Q: What does r2SCAN+rVV10 give for AgBeP in F-43m?
A: The volume per atom is 14.4 Å³ per atom.

Task: estimate the DFT-r2SCAN result for tetragonal Hf3ZrTiZn4 in I4mm, tetragonal (spin-unpolarized).
Answer: volume per atom 17.9 Å³ per atom

Task: estimate the DFT-PBE result for orthorhombic Gd4N2S3 in Pnnm, orthorhombic.
Answer: net magnetization 0.00 Bohr magnetons per atom

Q: What does DFT-r2SCAN give for tetragonal RbOH·2H2O in I4mm, tetragonal?
A: The calculated electronic band gap is 5.48 eV.

Q: What does DFT-r2SCAN give for RbAgPd2F6 in R32?
A: The volume per atom is 15.0 Å³ per atom.

Q: What does r2SCAN+rVV10 give for orthorhombic MnNiP in Pnma, orthorhombic?
A: The crystallographic density Dx is 6.80 g/cm^3, the energy relative to the most stable decomposition products is -66 meV/atom, the E_coh is 4.63 eV atom⁻¹ and the D(EF) is 0.42 per eV per atom.

Task: estimate the DFT-r2SCAN result for rhombohedral TlLuS2 in R-3m, rhombohedral.
Answer: volume per atom 25.1 Å³ per atom

Q: What does DFT-HSE06 give for tetragonal CuZn2AlSe4 in I-42m, tetragonal?
A: The net magnetization is 0.00 Bohr magnetons per atom.